Computed values

crystal	system	theory	remark	result
aqueous [Co(C2H3N3)(H2O)5]²⁺	octahedral, quartet, ligand bound by 1 ring N, protonated at ring N; ligand, in any protonation state: 1,2,4-triazole	ωB97M-V/SMD//B3LYP-D4 with no outer waters	-	IAO charge on Co 1.43 e; intrinsic atomic orbital charge on the 1,2,4-triazole ligand 0.13 e; IAO charge per coordinated H2O (avg.) 0.09 e; most positive H atomic charge (IAO) 0.434 e; Co atomic spin density 2.79
aqueous [Co(CH2N5)(OH)(H2O)3] complex	trigonal bipyramidal, quartet, ligand bound by 1 ring N; ligand, in any protonation state: 5-aminotetrazolate	ωB97M-V/SMD//B3LYP-D4 with no outer waters	-	IAO charge on Co 1.37 e; intrinsic atomic orbital charge on the 5-aminotetrazolate ligand -0.74 e; IAO charge per coordinated H2O (avg.) 0.04 e; sum of IAO atomic charges over the OH ligand -0.76 e; most positive H atomic charge (IAO) 0.438 e; Co atomic spin density 2.75
aqueous [CoCl5(OH)]³⁻ ion	octahedral, singlet	ωB97M-V/SMD//B3LYP-D4 with no outer waters	a closed shell was kept, though an open one is lower	IAO charge on Co 1.22 e; average net charge per Cl ligand from IAO population analysis -0.71 e; sum of IAO atomic charges over the OH ligand -0.67 e; most positive H atomic charge (IAO) 0.347 e
aqueous species Co(C2H8N2)(OH)(H2O)2⁺	trigonal bipyramidal, quartet, ligand bound by 2 amine N; ligand, in any protonation state: ethylenediamine	ωB97M-V/SMD//B3LYP-D4 with no outer waters	-	IAO charge on Co 1.36 e; intrinsic atomic orbital charge on the ethylenediamine ligand 0.27 e; IAO charge per coordinated H2O (avg.) 0.08 e; sum of IAO atomic charges over the OH ligand -0.78 e; most positive H atomic charge (IAO) 0.438 e; Co atomic spin density 2.75